First-principles data

compound, space group, case, theory, result, experiment
MnS, "P4/nmm, #129", -, r2SCAN+rVV10, density 3.69 g/cm³; energy above competing phases 89 meV/atom; cohesive energy 4.29 eV/atom, "MnS (Fm-3m): cohesive energy = 773.7 kJ/mol (298.15 K, atomisation enthalpy at 298 K); MnS (cubic, Fm-3m): density = 3.99 g/cm³ (theoretical density)"
BaLaAlHfO₆, "F-43m, #216", -, r2SCAN, density 7.59 g/cm³; energy above competing phases 100 meV/atom; cohesive energy 6.83 eV/atom, -
CeMoO3, Pnma, -, r2SCAN+U, density 7.10 g/cm³; energy above competing phases -41 meV/atom, -
NbNiPd, "Imm2, #44", -, r2SCAN, density 10.00 g/cm³; energy above competing phases 60 meV/atom; cohesive energy 5.35 eV/atom; states at Fermi level 0.66 per eV per atom, -
SrV2(P2)(PO4)2, C2/m, -, r2SCAN+U, density 3.14 g/cm³; energy above competing phases 286 meV/atom, -
Mo3AlSi5, I4mm, no spin, r2SCAN, density 6.16 g/cm³; cohesive energy 5.31 eV/atom; states at Fermi level 0.35 per eV per atom, -
CuFe₃O₆, "R-3, #148", -, r2SCAN, density 5.54 g/cm³; energy above competing phases 15 meV/atom; cohesive energy 4.90 eV/atom, -
Ta₂W₆HgBi, "P4/nmm, #129", -, r2SCAN+rVV10, density 16.64 g/cm³; cohesive energy 7.04 eV/atom; states at Fermi level 0.322 per eV per atom, -
Fe₂NiIrPt, "P4mm, #99", -, r2SCAN, density 14.12 g/cm³; energy above competing phases 92 meV/atom; cohesive energy 5.51 eV/atom; states at Fermi level 0.60 per eV per atom, -
CoMnFeOsO₆, "R3, #146", -, r2SCAN+U, density 7.12 g/cm³; energy above competing phases 46 meV/atom, -
Li₂BaAs₂, "P4/mmm, #123", -, HSEsol, density 4.47 g/cm³; energy above competing phases 106 meV/atom, -
NpGe₂, "C2/c, #15", -, r2SCAN, density 9.60 g/cm³; energy above competing phases 47 meV/atom; cohesive energy 4.50 eV/atom; states at Fermi level 0.40 per eV per atom, -
RbWF₆, "P4₂/mcm, #132", -, PBE, density 4.03 g/cm³; energy above competing phases -73 meV/atom; cohesive energy 4.76 eV/atom, -
Fr₂AgBi, "Cmcm, #63", -, r2SCAN+rVV10, density 7.14 g/cm³; energy above competing phases -6 meV/atom, -
YScSi3, Cmcm, -, r2SCAN, density 3.90 g/cm³; energy above competing phases 41 meV/atom; cohesive energy 5.12 eV/atom; states at Fermi level 0.39 per eV per atom, -
rock-salt TmN, -, -, r2SCAN, density 11.07 g/cm³; energy above competing phases -361 meV/atom, "density = 10.84 g/cm³ (cubic, theoretical (fully dense) density)"
KZn₄TlSb₄, "I222, #23", -, r2SCAN, density 5.67 g/cm³; energy above competing phases 110 meV/atom; cohesive energy 2.00 eV/atom; states at Fermi level 0.52 per eV per atom, -
CsC₆P, "C2/m, #12", -, r2SCAN+rVV10, density 2.74 g/cm³; cohesive energy 6.38 eV/atom, -
rock-salt LaN, -, -, r2SCAN, density 6.80 g/cm³; cohesive energy 5.88 eV/atom, "density = 6.9 g/cm³ (cubic, theoretical), cohesive energy = 6.26 eV per atom"
CeNH, R-3m, -, r2SCAN, density 6.21 g/cm³; energy above competing phases 11 meV/atom; cohesive energy 4.89 eV/atom, -
Rb₂Ti₂O₅, "R32, #155", -, r2SCAN, density 2.96 g/cm³; cohesive energy 5.64 eV/atom, -
Li₂MnTeO₆, "R-3, #148", -, r2SCAN, density 4.70 g/cm³; energy above competing phases -30 meV/atom; cohesive energy 4.38 eV/atom, -
RaBaFeTeO₆, "C2/m, #12", -, r2SCAN+U, density 7.28 g/cm³, -
K₄ZnP₂, "R-3m, #166", -, r2SCAN+rVV10, density 2.01 g/cm³; energy above competing phases -60 meV/atom; cohesive energy 2.30 eV/atom, -